Calculated properties

Crystal  Symmetry  System  Functional  Volume [Å^3/atom]
PbBaAs  No. 11  -  PET-MAD-S 1.6 (machine-learned potential)  34.5
Cu2SrSiS4  No. 112  at a pressure of 6 GPa  hybrid DFT (HSE06)  19.9